Computed values

Formula	Space group	System	Method	Result
Pd3CuO4	Pmna	-	r2SCAN+U	net magnetic moment 0.0 μB/atom
NiK2Te2	Immm	-	r2SCAN+rVV10 with independent particles and HSE06's gap, at 589 nm	birefringence at 589 nm, if that lies below the direct gap 1.116; refractive index at 589 nm, if that lies below the direct gap 2.71
BeMoSi (130)	Fdd2	-	PBEsol	surface energy 2.4 J/m2
Ga2HfMg	P4/mmm	-	PBEsol	formation energy -0.4 eV/atom
Cu2V2O7	P21/c	-	r2SCAN+U	net magnetic moment 0.0 μB/atom
TcReB4 (011)	Pmma	-	r²SCAN	surface energy 3.2 J/m2
RbBrCl2	P6_3/mmc	-	the Bethe-Salpeter equation (on r2SCAN's bands)	binding energy of the lowest singlet exciton by the Bethe-Salpeter equation 1.863 eV; height of the lowest singlet exciton above the lowest triplet 553.8 meV; separation of the lowest singlet from the first that isn't dark 841 meV; height of the first bright exciton above the lowest singlet 1247 meV
garnet-type Mo2Lu3Li3O12	-	-	r2SCAN+U	bulk modulus 150 GPa
AlCr2B2 MAB phase	-	-	PBEsol	shear modulus 190 GPa; Young's modulus 452 GPa
Ti2Zr2LaBa3N8	Cm	-	r2SCAN+rVV10	volume 16 Å³/atom
InAs2Se6	C2/c	-	r2SCAN+rVV10	bulk modulus 15 GPa
SiO2	C2/c	temperature: 600	Boltzmann equation in PET-MAD, on a structure that the potential relaxed and DFT didn't	mean lattice thermal conductivity at 600 K by the Boltzmann equation in a learned potential 3.18 W/(m K); lattice thermal conductivity in its best direction at 600 K by the Boltzmann equation in a learned potential 3.84 W/(m K); lattice thermal conductivity in its worst direction at 600 K by the Boltzmann equation in a learned potential 2.23 W/(m K); ratio of the best direction's lattice thermal conductivity to the worst's at 600 K by the Boltzmann equation in a learned potential 1.72; mean lattice thermal conductivity with one isotope of each element at 600 K by the Boltzmann equation in a learned potential 3.19 W/(m K); mean width of the phonons, as a share of their frequency, at 600 K by the Boltzmann equation in a learned potential 4.40 %